Calculated properties

[r2SCAN] AgPt3Hf2 (space group P4mm): formation energy per atom = -1.0 eV/atom
[r2SCAN+rVV10] C10H13CuN3O6 (space group P-1): formation energy per atom = -0.4 eV/atom
[r2SCAN+rVV10] SnIn2BiTe4 (space group P2/m): formation energy per atom = -0.3 eV/atom
[r2SCAN] Sr4N2S (space group Cmcm): formation energy per atom = -1.2 eV/atom
[r2SCAN+rVV10] Cs3Mg2Br5Cl2 (space group I4/mmm): formation energy per atom = -2.0 eV/atom
[r2SCAN+rVV10] Cs2CeScSe4 (space group P-3m1): formation energy per atom = -1.9 eV/atom
[r2SCAN] MnTa4 (space group I4/m): formation energy per atom = 0.0 eV/atom
[r2SCAN] BiSmBa2O6 (space group R-3): formation energy per atom = -2.6 eV/atom